DFT results

Q: What does HISS give for interstitial O near the interface of orthorhombic Hf0.5Zr0.5O2(100) on amorphous SiO2 (4.8 Å into the amorphous SiO2 from interface 1, bonded to 2 Si at charge 0, bonded to 2 Si at charge -2) (remark: one site in one model; the defect moves or rebonds away from this site; its depth differs with its charge; the same calculation in HSE06 missed its lab check)?
A: The transition level above valence band of orthorhombic Hf0.5Zr0.5O2 (0/-2) is 3.91 eV.